Mg2CdZnSe4 (space group Pm) was studied in r²SCAN+D3(BJ), where its formation enthalpy equals -1.11 eV atom⁻¹. Within r2SCAN, WAs (space group P63mc) is found to have a formation enthalpy of 0.49 eV atom⁻¹. Within PBE, orthorhombic HfWO5 (space group #25) is found to have a formation enthalpy of -2.54 eV atom⁻¹. FeB-type ZrSi was studied in PBEsol, where its formation enthalpy equals -1.03 eV atom⁻¹. Experiment gives it a formation enthalpy of -37 kcal/mol, or -0.802 eV/atom (FeB type, 298 K). tetragonal V9Co2As4 (space group #127) was studied in PBE, where its formation enthalpy equals -0.25 eV atom⁻¹. monoclinic LuTiSi2O7 (space group #15) was studied in PBEsol, where its formation enthalpy equals -3.04 eV atom⁻¹. Within PBE+U, tetragonal CoTa2O6 (space group #136) is found to have a formation enthalpy of -2.92 eV atom⁻¹. Within PBEsol, orthorhombic Ta3Mo5Si8 (space group #25) (remark: doubtful: it includes the strain energy of another functional's geometry) is found to have a formation enthalpy of -0.32 eV atom⁻¹. Within PBEsol, Pb2ZnS2Se (space group P3m1) is found to have a formation enthalpy of -0.48 eV atom⁻¹. Within MACE-MPA-0+D3(BJ) (machine-learned potential), LuAlO3 (space group Cm) is found to have a formation enthalpy of -3.50 eV atom⁻¹. AsGa2AlN4 (space group P-42m) was studied in PET-OMat-S (machine-learned potential), where its formation enthalpy equals -0.24 eV atom⁻¹. rhombohedral Al4C2Ge (space group #160) was studied in PBE, where its formation enthalpy equals 0.12 eV atom⁻¹. Within PET-OMAD-S (machine-learned potential), cubic ScAl3N4 (space group #221) is found to have a formation enthalpy of -1.42 eV atom⁻¹. PbSi3C2Ge2 (space group P3m1) was studied in WC (remark: doubtful: it includes the strain energy of another functional's geometry), where its formation enthalpy equals 0.21 eV atom⁻¹. Within PBE+D3(BJ), rhombohedral ZrCl (space group #166) is found to have a formation enthalpy of -1.38 eV atom⁻¹. In the lab, ZrCl (R-3m) shows a formation enthalpy of -63 kcal/mol, or -1.37 eV/atom (single crystal, 298.15 K). Within r2SCAN, orthorhombic BaCaTi2O6 (space group #38) is found to have a formation enthalpy of -3.44 eV atom⁻¹. BC2N (space group Pmm2) was studied in MS2 (remark: doubtful: it includes the strain energy of another functional's geometry), where its formation enthalpy equals -0.22 eV atom⁻¹. Within PET-MAD-S 1.6 (machine-learned potential), monoclinic Sn4Ge2Se3Te3 (space group #10) is found to have a formation enthalpy of -0.22 eV atom⁻¹. Within r²SCAN+D3(BJ), trigonal Hg2Cd4Se3Te3 (space group #156) is found to have a formation enthalpy of -0.47 eV atom⁻¹. Within PBEsol, rock-salt HfC (space group #225) is found to have a formation enthalpy of -1.00 eV atom⁻¹. As measured, HfC (Fm-3m) has a formation enthalpy of -225.9 kJ/mol (cubic, 298 K). Within LDA, MgSn4S3Se2 (space group Cm) (remark: doubtful: it includes the strain energy of another functional's geometry) is found to have a formation enthalpy of -0.62 eV atom⁻¹. tetragonal RuNbMo2O10 (space group #99) was studied in PBE, where its formation enthalpy equals -1.89 eV atom⁻¹. AuAlPCl (space group R3m) was studied in PBE+D3(BJ), where its formation enthalpy equals -0.29 eV atom⁻¹. cubic Mn3NCl3 (space group #221) was studied in PET-OMat-S (machine-learned potential), where its formation enthalpy equals -0.40 eV atom⁻¹.